First-principles data

Task: estimate the DFT-r2SCAN result for a neutral N interstitial in V2AlN (R-3m) (28-atom cell).
Answer: maximum host-atom displacement Δr_max 0.134 angstrom

Task: estimate the DFT-r2SCAN result for a neutral native Zr interstitial (Zr_i) in zirconium iridium antimonide (Zr6IrSb2) (P31m, no. 157) (27 atoms per supercell).
Answer: maximum host-atom displacement Δr_max 0.922 angstrom